Simulation summary

At the MS-PBEl level, VSe2 (vanadium diselenide) [P-3m1, trigonal] (spins alternating (0001) planes) shows a near-Fermi-level density of states (DOS, window half-width ≈ 0.4 eV) of 0.579 states/eV per atom and a largest local spin magnetic moment μ_spin of 1.168 μ_B.
According to SevenNet-l3i5 (machine-learned potential), Cu2ZnGeTe4 [C2, monoclinic] has a mean atomic volume of 28 Å3/atom.
At the HSE06 level, Fe4CoNi15 [P4/mmm] (at 12 GPa) shows a total magnetic moment per atom of 1.4 Bohr magnetons per atom.
At the LDA level, Ba2ZnSn [Imm2] shows a mean atomic volume of 30 Å3/atom.